Simulation summary

formula, system, theory, remark, thermodynamic charge transition level ε(+1/0) referenced to the GaN valence band maximum [eV]
an N vacancy near the interface of Si3N4 on the polar faces of GaN, "5.1 Å into the amorphous Si3N4 from interface 1, the Ga face, (0001), of GaN against Si3N4", HISS, one site in one model; includes a wider rearrangement of the stack; the same calculation in HSE06 missed its lab check, 2.85